DFT results

Formula; Symmetry; Case; Theory; Remark; Result; lab value
GaInO3; R3c; (11-20) surface, 5.3 Å film; DFT (PBEsol); -; ionization energy 6.79 eV; -
MnP-type NiSi; Pnma; (0 0 1) surface, slab thickness = 5.6 Å; DFT (r2SCAN); -; WF 4.35 eV; NiSi (Pnma): work function = 4.84 eV
orthorhombic ZrTi7N4; Amm2; (0 1 0) surface, slab thickness = 7.0 Å; DFT (PBE); -; specific surface energy 2.24 J/m^2; -
cubic Mn8Ru4Si3Ge; P-43m; -; vdW-DF; doubtful; "density of states within about 0.4 eV of the Fermi energy 0.478 states/eV per atom; largest atomic spin magnetic moment 2.542 μB"; -
Mg4SnGeSi2N8; P1; -; MACE-MPA-0 (machine-learned potential); -; bulk elastic modulus 145 GPa; -
tetragonal Al2PAs; P-4m2; -; PBE+D4; -; average electron effective mass 0.29 m₀; -
cubic Na3SbSe4; I-43m; neutral Na vacancy, 32-atom cell, from the pure elements; DFT (PBEsol); -; E_f 2.62 eV; -
rhombohedral ScAlAs2; R-3m; -; DFT (PBE); -; "length of lattice vector a 3.806 Å; cell parameter along the c axis 18.84 Å"; -
monoclinic InScN2; Cm; (0 1 0) surface, slab thickness = 8.9 Å; r2SCAN+D3(BJ)-ATM; -; E_vac − E_CBM 3.03 eV; -
Hf3ZrNb4N8; P-6m2; -; DFT (r2SCAN); -; "theoretical density 10.33 g/cm3; average nearest-neighbor distance 2.223 Å; length of lattice vector a 6.095 Å; cell parameter along the c axis 5.549 Å; average nearest-neighbor distance around Hf (CN = 6) 2.262 Å; average nearest-neighbor distance around Zr (CN = 6) 2.281 Å"; -
HfGe2; -; thin film exposing the (001) face, ~9 Å thick, outermost Hf replaced by Nb; DFT (LDA); -; density of states within about 0.2 eV of the Fermi energy 0.358 states/eV per atom; -
rhombohedral TiTaC2; R-3m; S_C, with 25% sulfur; DFT (PBE); -; density of states within about 0.4 eV of the Fermi energy 0.553 states/eV per atom; -